Computed values

We ran DD-RSH-CAM with spin-orbit coupling on K4CdAs2 [No. 166] and found that its theoretical excess of the least direct gap over the band gap by DD-RSH-CAM is 0.02 eV.
We ran r2SCAN meta-GGA on LiAgZn4Al2O8 [No. 7] and found that its volume is 11.6 Å³/atom.
When ScV2O4 [No. 144] is calculated with r2SCAN meta-GGA, the shear modulus is 87 GPa and the Young's modulus is 221 GPa.
Measurements on GeO2 (rutile, P42/mnm) find a band gap of 4.68 eV. When germanium oxide [No. 164] is calculated with HSE06 hybrid DFT, the theoretical least direct gap is 5.32 eV and the theoretical band gap with spin-orbit coupling is 5.20 eV.
We ran DFT (PBEsol) on interstitial He in La6Ce3N10 [C2/m] and found that its binding energy of one added He atom is -0.26 eV, its volume that one added He atom takes up is 1.3 Å³ and its change of the cell's net moment with one He atom added is 0.00 μB.
When Lu2Ni2O7 [No. 227] is calculated with r2SCAN meta-GGA, the net moment is 0.00 μB/atom.
When NdCu4P2 [No. 58] is calculated with DFT-LDA, the energy of formation is -0.59 eV/atom.
We ran DFT (PBEsol) on Th2GeTe [R-3m] and found that its density is 9.50 g/cm³ and its states at Fermi level is 0.52 per eV per atom.
When CsLa2SbS2 [No. 164] is calculated with HSE06 hybrid DFT, the theoretical band gap is 0.99 eV.
We ran r2SCAN, against HSE06's band edges on Si on Al's site in CdInAlGeP4 [I-4] and found that its dopant donor level below the conduction-band bottom is 0.21 eV and its defect's deepest level, from the nearer band edge is 0.21 eV.
We ran r2SCAN+rVV10, averaged at 300 K on Tl3In(SO4)4F4 [No. 2] and found that its mean hole mass is 5.80 mₑ.
When Ni2PtSi6 [No. 71] is calculated with DFT-LDA, the bulk modulus is 167 GPa.
We ran r2SCAN meta-GGA on Nb16N17 [No. 119] and found that its density is 8.07 g/cm³, its energy above competing phases is 29 meV/atom, its cohesive energy is 6.88 eV/atom and its states at Fermi level is 0.17 per eV per atom.
We ran r2SCAN meta-GGA on ZrTa2 [No. 139] and found that its bulk modulus is 140 GPa.
We ran r2SCAN meta-GGA on Th3InN [No. 221] and found that its density is 10.92 g/cm³, its energy above competing phases is 22 meV/atom, its cohesive energy is 5.84 eV/atom and its states at Fermi level is 0.87 per eV per atom.
When Cs4NiPtAs4 [No. 12] is calculated with HSE06 hybrid DFT, the net moment is 0.00 μB/atom.
When Pt6Cu2Be [P-31m] is calculated with r2SCAN meta-GGA, the shear modulus is 74 GPa and the Young's modulus is 200 GPa.
We ran r2SCAN meta-GGA on NaLiBa2B12Se2 [C2/m] and found that its net moment is 0.00 μB/atom.
We ran HSE06 hybrid DFT on ordered Ga0.5Al0.5Te [No. 186] and found that its theoretical least direct gap is 1.68 eV and its theoretical band gap with spin-orbit coupling is 1.13 eV.
We ran r2SCAN meta-GGA on Y8As9S7 [Pm] and found that its theoretical band gap is 0.00 eV.
We ran r2SCAN meta-GGA on K2Cu2HfTe4 [No. 132] and found that its volume is 30.7 Å³/atom.
We ran r2SCAN meta-GGA on Ba6Mg19In4 [F-43m] and found that its bulk modulus is 29 GPa.
When Lu3CuSiS7(10-10) [No. 173] is calculated with r2SCAN meta-GGA, the surface energy is 0.66 J/m2.
When BaCd18Zn17Se36 [No. 82] is calculated with HSEsol, the volume is 25.5 Å³/atom.